Calculated properties

Formula; Case; Method; Remark; Core-level Ir 4f7/2 binding energy (from the Fermi level, calibrated to one measured line) [eV]; Core-level Ir 4f7/2 binding-energy shift (relative to the substrate's own line) [eV]
p(2×2)-O/Ir(111) (0.25 ML, fcc hollow); "surface Ir atom (bonded to O and 9 Ir, and to Ga of the adsorbate; 1.2 Å below the adsorbate-free surface's top heavy atom; one of 3 alike) beside reacted GaMe3 (split into CH3Ga (on Ir) and 2 × CH3 (on Ir)), coverage = 0.98/nm2"; RPBE ΔSCF on r²SCAN+rVV10 geometries; "its lab check passed, but had no case like this; other products may be lower"; 60.67; -0.14